DFT results

## cubic Sc3TiO (space group Pm-3m, no. 221)
DFT (PBEsol) results
remark: not the ground state
average volume per atom: 17.1 Å³ per atom

## ZnIn4Sb4S (space group R3m)
DFT (PBEsol) results
average volume per atom: 31.8 Å³ per atom